According to DFT (PBEsol), the (110) facet of Cd1 Ga2 Pd1 Sr1 (space group P4/nmm) (d_slab = 4.4 Å) has an avg. NN distance r_NN of 2.667 Å, a slab thickness between the outermost nuclei of 3.147 Å and a shortest interatomic contact of 2.486 Å.